InGaZnO4 in a low-density amorphous state at 5.53 g/cm³, Ga atom (with a share of the trapped electrons; neighbours O at 1.86, 1.86 and 1.93 Å; nearest metal In at 2.65 Å; 1.8 Å from the defect) at an O vacancy (charge 0; the missing O was bonded to 2 In and 1 Ga; nearest metals Ga at 1.8 Å, In at 1.8 Å, In at 2.7 Å, Ga at 2.9 Å and Zn at 3.3 Å)
functional: HSE06 on r²SCAN geometries
remark: such values missed their lab check; a learned potential made the glass
gallium-71 quadrupolar coupling C_Q: 12.6 MHz
η (EFG): 0.53

non-crystalline Ga2O3, Ga atom (bonded to 4 O; 3.80 Å from the defect) at an O vacancy holding two H (charge +2; as one H on metal and a hydroxyl; the missing O was bonded to 3 Ga; nearest metals Ga at 1.8 Å, Ga at 1.9 Å, Ga at 2.2 Å, Ga at 2.8 Å and Ga at 2.9 Å)
functional: DFT (r2SCAN)
remark: such values missed their lab check; a learned potential made the glass
gallium-71 quadrupolar coupling C_Q: -16.5 MHz
η (EFG): 0.39